First-principles data

Crystal  Space group  System  Functional  Remark  Result
amorphous multicomponent oxide with In, Ga and Zn cations in a mole ratio of 3:2:1  -  Zn atom (neighbours O at 1.97, 1.99 and 2.00 Å; H at 1.71 Å; nearest metal Ga at 3.06 Å; 1.71 Å from the defect) at interstitial H (charge -1; as H on metal; nearest metals Zn at 1.7 Å, In at 1.8 Å, In at 2.6 Å, In at 3.3 Å and Ga at 3.7 Å)  LAK on r²SCAN geometries  such values missed their lab check; a learned potential made the glass; usually not the lowest form at this charge; the sign means little, as η is near 1  ⁶⁷Zn quadrupolar coupling constant C_Q -9.8 MHz; asymmetry parameter η of the electric field gradient tensor 0.90
MFM capacitor at V = 0 (film: Pca21 Hf0.5Zr0.5O2 (111), both electrodes: Ru (0001))  -  6 cation planes thick, ordered alloy, hcp Ru strained to fit the film, abrupt single-domain model, polarization counted from cubic fluorite, with In in place of all the outermost cations and 1/2 O removed for each outermost cation at its top interface, polarized away from the top interface  HSE06 band edges on the r²SCAN+rVV10 line-up  this method missed its lab check  electron Schottky barrier height with polarization pointing away from the interface 3.09 eV; n-type SBH (polarization into the interface) 2.43 eV; hole barrier height for polarization directed away from the interface 2.60 eV; hole Schottky barrier height with polarization pointing toward the interface 3.26 eV
gaseous GaI3  -  name: gallium triiodide  binary-encounter-Bethe (BEB) theory on G0W0 levels//ωB97X-D3(BJ)  this method missed its lab check  σ_max (total electron-impact ionization) 19.1 Å²
OH/H-terminated GaAs(110) (one OH on each surface Ga, one H on each surface As)  -  band of the antisymmetric C-H stretch of CH3 bonded to Si (6 modes per cell) at the reacting site after the step O-H* + SiMe3(NMe2) → O-SiMe3* + HNMe2, cell covering 1.4 square nanometres  rev-vdW-DF2  not checked against measurements; the product may have lower forms  absolute IR intensity A per cell (E-field perpendicular to the surface) 29 km/mol
cubic In2O3  -  N_i center, total magnetization (μB): 1 for q = +4, 0 for q = +3, metastable minimum for q = +3  r²SCAN  the same atoms are lower as another defect; the carrier changes its orbital on the way; one charge would lose its carrier to a band; the host also self-traps holes; from an extrapolated curve; such barriers missed their lab check, and real ones can be far lower  Marcus barrier for hole capture in charge state +3 0.58 eV
step in which adsorbed CHCHCCH and adsorbed O react to give adsorbed CHCCHC and adsorbed OH on Rh(100)  -  -  rev-vdW-DF2  not checked against measurements  reaction energy E_rxn, non-interacting separate adsorbates 0.07 eV
monoclinic HfO2  -  Zr_Hf-F_O, charge 0, spin 1/2, on the O site with 3 Hf at a mean 2.08 Å, about C1 symmetry, nucleus: Hf with 7 O at 2.05 to 2.25 Å, 3.36 Å from the atom with the most spin  HSE  hardly checked against measurements for such a metal; the isotropic part lacks core polarization  A_iso(¹⁷⁷Hf) 16.3 MHz; ¹⁷⁷Hf dipolar HFC A_dip (A∥ = A_iso + 2A_dip) -0.42 MHz
vacant O site near the boundary between non-crystalline La2O3 and non-crystalline SiO2  -  site in the amorphous SiO2 film, 4.6 Å off interface 2, CN = 2 (Si)  TASK  one site in one model; one charge is only metastable; includes a wider rearrangement of the stack; not converged with the cell's size; the same calculation in HSE06 missed its lab check  ε(+1/0) − E_VBM, a-La2O3 -0.77 eV
amorphous SiO2 capped with amorphous Al2O3  -  O atom (bonded to 2 Si at 1.57 to 1.78 Å with an angle of 152°; 2.3 Å from the defect's centre; 5.6 Å into the amorphous SiO2 from the interface) at interstitial H (charge -1; 4.5 Å into the amorphous SiO2 from the interface) in a stack  PBEsol ΔSCF on HSE06 geometries  atoms' shifts narrowly missed their lab check; one small model of the interface  change in the same atom's O 1s binding energy on introducing the defect -2.57 eV; O 1s initial-state shift referenced to the same atom without the defect -2.32 eV; core-hole screening contribution to the O 1s shift with respect to the same atom in the absence of the defect -0.25 eV
SiC (polytype 3C, space group F-43m, dopant Be, C-site dopant occupancy 3.12%, concentration 1.5×10²¹ cm⁻³)  -  periodic doping, neutral charge state, lattice vectors held at pristine r2SCAN values, -42m symmetry at the dopant, SOC off  LAK on r²SCAN geometries  not checked against measurements  calculated energy gap of the pure host crystal 2.134 eV
gaseous Ti(C12H21Si)2(NH2) (C12H21Si has SMILES Cc1c(C)c([Si](C)(C)C)[c-](C)c1C)  -  from the solid, SG P-1, 2 formula units in the primitive cell  r²SCAN on an unrelaxed geometry taken from a crystal  -  E[S = 3/2] − E[S = 1/2] 333 kJ mol⁻¹
rutile SnO2  P42/mnm  Au migration by the interstitial mechanism, path: the lowest for long-range travel along one line, charge +3  r²SCAN  not checked against measurements  migration energy 0.80 eV; activation volume for migration (positive when the barrier increases with pressure) 0.0 Å³; strain derivative of the migration barrier for biaxial strain in the (001) plane (tensile positive) -35 meV/%; change in migration barrier per unit tensile strain, uniaxial stress along [100] -7 meV/%
anatase TiO2(001) following replacement of oxygen by fluorine on the bare surface, 7.0 O/nm² removed and 2 F added per O  -  simulation cell with a 1.28 nm² cross-section parallel to the surface  rev-vdW-DF2//r²SCAN+rVV10  the starting surface has a lower form  ΔE_vac vs. the unmodified surface (referenced to the potential deep in the slab) 1.95 eV
a-MgAl2O4  -  one Ar atom, at one cell's bottleneck, in a ring of 4 Al, 1 Mg and 5 O atoms, centred 1.36 Å from the nearest atom of the undisturbed glass, closest contact Ar to O 2.37 Å  transition-state theory on r²SCAN+rVV10  not checked against measurements; a learned potential made the glass; bonds of the glass change; a lower path may be missing; uncertain by an order of magnitude or more; a real film may be far more permeable  common logarithm of that cell's permeation coefficient in mol/(m s Pa) for a dilute gas at 25 °C -97.4; common logarithm of that cell's permeation coefficient in mol/(m s Pa) for a dilute gas at 200 °C -66.8; common logarithm of that cell's permeation coefficient in mol/(m s Pa) for a dilute gas at 400 °C -51.2
alpha-cristobalite SiO2 (101) surface carrying 4.9 × 10¹⁴ single silanols/cm²  -  band of the antisymmetric C-H stretch of CH3 bonded to Si (4 modes per cell) at the reacting site after the step O-H* + SiMe3(OEt) → O-SiMe2(OEt)* + CH4, cell covering 1.6 square nanometres  r²SCAN+rVV10  not checked against measurements; the product may have lower forms  absolute IR intensity A per cell (E-field perpendicular to the surface) 5.8 km/mol
cubic Al2Au  Fm-3m  vacancy-mediated titanium diffusion, substitutional on the Al site, paired with V_Al  r²SCAN  -  net Bader charge of the Ti atom in the transition state 1.51 e; transition-state titanium magnetic moment 0 μB; relaxation volume at the saddle point 3.7 Å³; nearest titanium-gold distance at the transition state 2.60 Å; nearest titanium-aluminum distance at the transition state 3.02 Å
monoclinic O2Zr  P21/c  Sr_Zr-Nb_Zr, charge -2, spin 1/2, about C1 symmetry, nucleus: O with 1 Nb at 1.94 Å, 1 Zr at 1.99 Å and 1 Sr at 2.29 Å, 1.94 Å from the atom with the most spin  HSE  -  isotropic part of the ¹⁷O hyperfine tensor 2.50 MHz; A_dip(¹⁷O) (A∥ = A_iso + 2A_dip) -1.92 MHz; quadrupolar coupling constant χ of oxygen-17 2.39 MHz; ηQ 0.36; N↑ − N↓ in the atom's Voronoi cell 0.008 electrons; spin-up minus spin-down p occupation in the atom's PAW sphere -0.007 electrons
oxygen vacancy near the Al2SiO5/GaN(0001) interface  -  3.0 Å deep in amorphous Al2SiO5, from the Ga-face GaN(0001) interface (no. 1), at a site with bonds to 1 Al and 1 Si  HISS  one site in one model; includes a wider rearrangement of the stack; not converged with the cell's size; a lower structure may be missing; the same calculation in HSE06 missed its lab check  U_eff = E(q+1) + E(q−1) − 2E(q) at q = +1 -1.54 eV
diffusion of the substitutional Mo–Al-vacancy pair along the Σ3 (112)[1-10] STGB of CsCl-type IrAl  -  -  GGA-PBEsol  not checked against measurements; a path might leave an antisite behind; not relaxed in its magnetic state  diffusion barrier along [11-1] 3.94 eV; lowest-direction migration energy relative to bulk -0.75 eV; migration barrier in the easiest direction minus the bulk's, plus the segregation energy -1.47 eV
W  Pm-3n  Be migration by the interstitial mechanism  PBEsol on r²SCAN geometries  the same calculation in r2SCAN missed its lab check  energy of the highest transition state relative to the substitutional impurity 2.95 eV
Ta  P42/mnm  dissolved Ir  RPBE on r²SCAN geometries  the same calculation in r2SCAN missed its lab check  equilibrium activation energy for diffusion by the interstitial mechanism, relative to its most stable site 4.27 eV
gas-phase dissociation MnCp(C2Me2)(CO) → Mn(C2Me2)(CO) + Cp  -  C2Me2: 2-butyne  r²SCAN-D4//ωB97X-D3(BJ)  not checked against measurements; a ground state's spin is unsure  BDE at 0 K 3.45 eV
polar Pca2₁ phase of ZrO2 with 12.5 cat.% Sc and compensating vacancies on 3.12% of O sites  -  (001) layer strained biaxially by -2%, random alloy modelled by a single Zr28Sc4O62 SQS, no domain walls, long axis as 1 and polarization direction as 3, fluorite taken as the nonpolar reference  r²SCAN  not checked against measurements; the polar phase is strongly distorted  d33,f along the film normal 3.91 pm/V
step Mo(CH2CHCH2)4* + O* → Mo(CH2CHCH2)3(CH2CHCH)* + OH* on Mo(110) with a preadsorbed O coverage of 9.1 nm⁻²  -  1.75 nm² of surface per periodic cell  rev-vdW-DF2  this method missed its lab check on clean surfaces' barriers; it binds differently on the clean surface; the clean surface's cell may differ in width  change in transition-state energy from the clean surface, with both energies relative to the gas 1.79 eV
Pca2₁ Hf0.5Zr0.5O2 with Y on 3.12% and P on 3.12% of the cation sites  -  at zero stress, single quasirandom Hf15Zr15YPO64 supercell without domain walls, tensor axes: 1 long axis, 3 along P (P = 0 in fluorite)  DFT-LDA  not checked against measurements  C44 85 GPa; C55 85 GPa; C66 121 GPa
gas-phase dissociative electron attachment e⁻ + Y(OH)(OiPr)2 → Y(OiPr)2⁻ + OH  -  -  ωB97M-V//ωB97X-D3(BJ)  not checked against measurements  reaction threshold energy from thermochemistry at 0 K 4.50 eV
rutile GeO2  P42/mnm  Ga_Ge-Al_Ge, charge 0, spin 1, about Cs symmetry, nucleus: O with 1 Ge at 1.95 Å, 1 Al at 2.00 Å and 1 Ga at 2.06 Å, with the most spin  HSE  -  ¹⁷O A-tensor eigenvalue of smallest magnitude 36.5 MHz; principal component of A(¹⁷O) with the second-largest magnitude 37.9 MHz; oxygen-17 hyperfine interaction tensor eigenvalue farthest from zero -155 MHz; core spin-polarisation contribution to A_iso(¹⁷O) 54.8 MHz
Al on W's site beside a vacancy of S in free-standing monolayer 2H-WS2  -  -  dielectric-dependent range-separated hybrid r²SCAN  such values missed their lab check  (+/0) donor level above the valence band 0.46 eV; (+/0) donor level below the conduction band 2.47 eV; vacuum-aligned ε(+1/0) -5.97 eV; (0/−) acceptor level above the valence band 1.51 eV; (0/−) acceptor level below the conduction band 1.42 eV; vacuum-aligned ε(0/-1) -4.92 eV
4H-CSi  P63mc  S_Si center, 4H polytype, charge -1, spin 1/2, on the quasi-cubic site of Si, about Cs symmetry, nucleus: S with 3 C at 1.87 to 1.92 Å, part of the defect, 1.91 Å from the atom with the most spin  DD-PBE0 on HSE06 geometries  -  ³³S nuclear quadrupole coupling constant 46.9 MHz; N↑ − N↓ in the atom's Voronoi cell 0.142 electrons
Si (Fd-3m) substitutionally doped with 1.5×10²¹ cm⁻³ V (3.12 at.%)  -  neutral dopants in a periodic supercell, undoped r2SCAN lattice parameters, without SOC  TASK on r²SCAN geometries  not checked against measurements; its carriers are neither clearly free nor bound; the valence band edge is ill-defined  doping-induced energy shift of the lowest VBM sublevel, minority spin -0.753 eV; spectral weight of the lowest VBM-derived level (minority spin) 18 %; minority-spin VB edge shift (doped − undoped), second-lowest split level 0.176 eV; spectral weight of the second-lowest minority-spin level derived from the valence-band edge 73 %
reaction Sc(acac)3* → Sc(CH3C(O)CHC(CH2)O)(acac)2* + H* on Al/Sc-terminated Al3Sc(111) precovered with 3.4 C2H5 per nm²  -  2.03 nm² cell, acac: acetylacetonate  rev-vdW-DF2  this method missed its lab check on clean surfaces' barriers  change in transition-state energy from the clean surface, with both energies relative to the gas 1.86 eV
Cl-covered Ge(001)-2×1  -  reaction Si2H6(g) + Cl* → SiH3* + SiH3Cl(g) (exchange with a surface group; the two bonds swap partners) at a surface Sn atom next to Ge, cell cross-section 2.56 nm² parallel to the surface  ωB97M-V//r²SCAN+rVV10 with a CCSD(T) cluster correction  not checked against measurements  transition-state energy relative to the adsorbed state 2.28 eV; ETS − E(separated reactants) 1.86 eV; reverse reaction barrier relative to the adsorbed product state 2.89 eV; Ea,overall incl. desorption (largest energy increase from any state to a later one) 2.28 eV